Computed values

Q: What does r2SCAN meta-GGA give for InPtLa (space group P-62m)?
A: The shear modulus of elasticity is 31 GPa and the modulus of elasticity in tension is 85 GPa.

Task: estimate the r2SCAN meta-GGA result for FeAs4 (space group C2/m).
Answer: shear modulus of elasticity 84 GPa and modulus of elasticity in tension 200 GPa